Simulation summary

| compound | symmetry | case | theory | lattice thermal conductivity along the c axis at 300 K (BTE, HSE06) [W m⁻¹ K⁻¹] |
|---|---|---|---|---|
| CuAg2AsS4 | No. 121 | temperature: 300 | HSE06 hybrid DFT | 0.70 |
| Co3YO6 | No. 12 | temperature: 300 | HSE06 hybrid DFT | 19.86 |
| Ti4ZnMg3O12 | No. 146 | temperature: 300 | HSE06 hybrid DFT | 5.79 |
| cristobalite-type BAsO4 | I-4 | temperature: 300 | HSE06 hybrid DFT | 35.67 |
| AlGaSb2 | No. 115 | temperature: 300 | HSE06 hybrid DFT | 42.83 |
| WHf4O11 | No. 5 | temperature: 300 | HSE06 hybrid DFT | 5.27 |
| Al6Pb4O12Te | No. 217 | temperature: 300 | HSE06 hybrid DFT | 1.38 |
| alpha-bismuth tetratitanate | - | temperature: 300 | HSE06 hybrid DFT | 2.33 |